{"formula": "hexagonal Zr5AlSb3", "sg": "P6_3/mcm, hexagonal", "case": "(10-11) face, Zr termination above Sb", "xc": "r2SCAN meta-GGA", "electron work function [eV]": 3.54}
{"formula": "α-quartz silicon(IV) oxide", "case": "F_O-Mg_Si pair", "xc": "PBE0", "remark": "the host may rearrange around F_O–Mg_Si(+1)", "(+/0) level relative to the valence band maximum [eV]": 1.62}
{"formula": "tetragonal Ba9Ge4O", "sg": "I4/m, tetragonal", "case": "(100) face, Ge termination above Ba, from the bulk band edges", "xc": "r2SCAN meta-GGA", "ionisation energy [eV]": 2.71}
{"formula": "rhombohedral ordered ZnSe0.5S0.5", "sg": "R3m, rhombohedral", "case": "electron trapped by its own lattice distortion", "xc": "r2SCAN meta-GGA", "remark": "no self-trapped carrier was found", "self-trapping energy [eV]": 0.00}
{"formula": "monoclinic Mn4As3", "sg": "C2/m, monoclinic", "case": "(001) face, half a plane of Mn termination above MnAs", "xc": "r2SCAN meta-GGA", "electron work function [eV]": 4.00}
{"formula": "NaAlF4", "sg": "Cmcm", "case": "(001) surface, ending in half a plane of F over NaAlF, from the bulk band edges", "xc": "r2SCAN meta-GGA", "electron affinity [eV]": 2.06}
{"formula": "chalcopyrite copper aluminium ditelluride", "case": "Te_Al center", "xc": "r2SCAN+rVV10 with HSE06 band edges", "ZPL (e⁻ capture at q = 0) [eV]": 1.26, "Franck–Condon shift for electron capture at charge 0 [eV]": 0.19, "mean energy of the phonons coupled to electron capture by a center of charge 0 [meV]": 21, "classical CC-diagram barrier to nonradiative electron trapping by a defect of charge 0 [eV]": 1.46, "luminescence band maximum for radiative capture of an electron by the defect with charge 0 [eV]": 1.06, "spectral width of the emission at room temperature (e⁻ capture, initial q = 0) [eV]": 0.24}
{"formula": "olivine-type Mg2SiS4", "case": "Si_S center, on the 8d position, fractional coordinates 0.17, 0.52, 0.25", "xc": "r2SCAN with HSE06 band edges", "remark": "further charges may be stable", "zero-phonon line energy E_ZPL for capture of a hole by the defect with charge 0 [eV]": 2.04, "relaxation energy for hole capture in charge state 0 [eV]": 0.60, "average phonon energy for hole capture in charge state 0 [meV]": 39, "lower-bound estimate of the Huang–Rhys parameter S for hole trapping in charge state 0": 15.4, "classical hole capture barrier from the configuration coordinate diagram (initial charge 0) [eV]": 0.86, "Eem (radiative h⁺ capture, initial charge 0) [eV]": 1.44}
{"formula": "scandium orthoaluminate perovskite", "case": "V_O center, position 8d, fractional coordinates 0.19, 0.56, 0.69, growth limit with the lowest E_form for this defect", "xc": "r2SCAN with HSE06 band edges", "defect formation energy ΔHD,q (q = +2, EF = EV) [eV]": -5.77, "defect formation energy ΔHD,q (q = +1, EF = EV) [eV]": -2.45, "defect formation energy ΔHD,q (q = 0, EF = EV) [eV]": 1.46, "defect formation energy ΔHD,q (q = -1, EF = EV) [eV]": 7.33}
{"formula": "CaIr2P2", "sg": "P3221", "case": "(10-11) surface, ending in half a plane of Ir over P, from the bulk band edges", "xc": "r2SCAN meta-GGA", "electron affinity [eV]": 4.16}
{"formula": "LiSrBO3", "sg": "P21/c", "case": "(10-1) surface, ending in LiO over O, from the bulk band edges", "xc": "r2SCAN meta-GGA", "ionisation energy [eV]": 5.19}
{"formula": "tetragonal BaCaZn", "sg": "P4/nmm, tetragonal", "xc": "r2SCAN+rVV10", "heat of formation [eV/atom]": -0.13}
{"formula": "TiVO4", "sg": "P21/c", "case": "(10-1) surface, ending in 2 O over TiV", "xc": "r2SCAN+U", "energy of filled surface states above the top of the valence band [eV]": 0.68, "directionally averaged tensile surface stress [N/m]": 0.5}
{"formula": "Mg3TeO6", "sg": "R3", "case": "Al on Mg's site, site 3a at 0 0 0, in the growth that favours it most", "xc": "r2SCAN with HSE06 band edges", "remark": "further charges may be stable", "formation energy for EF in the middle of the band gap [eV]": 0.01}
{"formula": "Sr9Sn3O2", "sg": "P-3m1", "case": "(0001) surface, ending in Sr3Sn over O, Sr3Sn and O", "xc": "r2SCAN meta-GGA", "outward displacement of the outermost Sr atoms relative to the slab centre [Å]": 0.03, "outward displacement of the outermost Sn atoms relative to the slab centre [Å]": -0.18}
{"formula": "orthorhombic NbFe6Al5", "sg": "Immm, orthorhombic", "case": "(100) face, NbFe6Al5 termination above NbFe6Al5", "xc": "r2SCAN meta-GGA", "sphere-integrated magnetic moment of the topmost iron atoms [Bohr magnetons]": 2.68}
{"formula": "BaMg5Bi4", "sg": "P-3m1", "case": "Ba vacancy", "xc": "HSE06 hybrid DFT", "(0/−) level relative to the valence band maximum [eV]": 0.00, "(0/−) level's depth below the conduction band minimum [eV]": 0.59, "(−/2−) level relative to the valence band maximum [eV]": 0.03, "(−/2−) level's depth below the conduction band minimum [eV]": 0.56}
{"formula": "triclinic Nb2MoO8", "sg": "P1, triclinic", "case": "N_O center, Wyckoff site 1a, (x, y, z) = (0.24, 0.58, 0.63), atomic chemical potentials minimizing the defect formation energy", "xc": "r2SCAN with HSE06 band edges", "remark": "further charges may be stable", "formation energy for EF in the middle of the band gap [eV]": 4.23}
{"formula": "monoclinic BaCr(PO4)2", "sg": "C2/m, monoclinic", "case": "(100) face, O termination above O, from the bulk band edges", "xc": "r2SCAN meta-GGA", "electron affinity [eV]": 6.75}
{"formula": "cubic SrBi3", "sg": "Pm-3m, cubic", "case": "(111) face, SrBi3 termination above SrBi3", "xc": "r2SCAN+rVV10", "electron work function [eV]": 3.79}
{"formula": "tetragonal dizinc stannate (Zn2SnO4)", "sg": "P4_122, tetragonal", "case": "Cl_O center, on the 8d position, fractional coordinates 0.01, 0.26, 0.76", "xc": "r2SCAN with HSE06 band edges", "(+/0) level relative to the valence band maximum [eV]": 3.23, "(+/0) level's depth below the conduction band minimum [eV]": 0.03}
{"formula": "monoclinic Pr2Ni5B4", "sg": "C2/m, monoclinic", "case": "(001) face, half a plane of Ni termination above Pr", "xc": "r2SCAN meta-GGA", "directionally averaged tensile surface stress [N/m]": 2.0}
{"formula": "trigonal BaSr2O3", "sg": "P-3m1, trigonal", "case": "(10-10) face, O (out of SrO) termination above Sr (out of SrO) and BaO", "xc": "r2SCAN meta-GGA", "energy of filled surface states above the top of the valence band [eV]": 0.33, "offset of the empty surface band minimum below the bulk CBM [eV]": 0.54, "directionally averaged tensile surface stress [N/m]": 0.0}
{"formula": "tetragonal strontium magnesium molybdenum oxide (Sr2MgMoO6)", "sg": "I4/m, tetragonal", "case": "H_i center, under the most favorable growth conditions for the defect", "xc": "r2SCAN with HSE06 band edges", "remark": "further charges may be stable", "defect formation energy ΔHD,q (q = +1, EF = EV) [eV]": -1.63, "defect formation energy ΔHD,q (q = 0, EF = EV) [eV]": 1.20}